DFT (PBEsol) gives nitrogen incorporated on the oxygen sublattice in ruthenium dioxide (RuO$_{2}$) (P4$_{2}$/mnm, no. 136) (1 out of 16) (remark: doubtful: the average over energy may be far from the value at the Fermi level itself, and can even change the other way) a density of states within about 0.4 eV of the Fermi energy of 0.639 states/eV per atom.

PBE0@PBE predicts that AlInN$_{2}$ (Pmc2$_{1}$, no. 26) has a calculated E$_{g}$^dir of 2.992 eV. In experiments on Al0.5In0.5N (alloy, wurtzite, P63mc), the optical gap is 2.56 eV (film, sputtered on sapphire, degenerate n-type 10^20-10^21 cm-3, Burstein-Moss shifted).

r2SCAN+D4 predicts that the (11-20) surface of wurtzite CdTe (P63mc) (9.2 Å film) (remark: doubtful: it includes the strain energy of another functional's geometry) has a surface energy of 0.3 J/m².

PBE+D3(BJ) gives AlAs$_{4}$GaIn$_{4}$Sb$_{2}$ (C2, no. 5) (remark: doubtful: it includes the strain energy of another functional's geometry) a ΔE$_{mix}$ vs. Imm2 In$_{2}$AlAs$_{2}$Sb and Imm2 In$_{2}$GaAs$_{2}$Sb of 0.715 meV per atom.

PBE+D3 predicts that a (111)-oriented surface of L12 Al$_{3}$Li (film 14.0 angstroms in thickness) has a density of states within about 0.2 eV of the Fermi energy of 0.391 states/eV per atom.

MACE-MPA-0 (machine-learned potential) gives BLaNiP (P4/nmm, no. 129) a volume of 17 A^3/atom.

MACE-MPA-0 (machine-learned potential) predicts that Pb$_{3}$Zn (Pm-3m, no. 221) has a B$_{0}$ of 41 GPa.

DFT (PBE) gives 4H-zinc sulfide a calculated bandgap of 2.6 eV. Experimentally, ZnS (P63mc) has a band gap of 3.85 eV (4H).

r2SCAN meta-GGA gives nitrogen incorporated on the oxygen sublattice in alpha-lithium gallate (R-3m, no. 166) (1 out of 14) a unit cell dimension a of 2.933 angstrom, a c-axis lattice parameter of 14.32 angstrom, a mean dopant–neighbour distance over the 6 closest atoms of 2.122 angstrom and a lattice volume change on a per-atom basis of 0.870 %.

DFT-LDA predicts that CHfNTi (P4/mmm, no. 123) has a density of states within about 0.2 eV of the Fermi energy of 0.311 states/eV per atom and a mean Fermi velocity ⟨v$_{F}$⟩ of 6.419 10⁵ m/s.

DFT (PBE) predicts that bismuth incorporated on the molybdenum sublattice in a sheet of molybdenum disulfide (MoS$_{2}$) (1 out of 12) has a WF of 5.7 eV.

DFT-LDA predicts that Ta substituting for Hf (site 2 of 2) in Hf2ZrSe3Te3 (P3m1) (1 in 8) (remark: doubtful: it includes the strain energy of another functional's geometry) has an energy of substitution of 1.7 eV.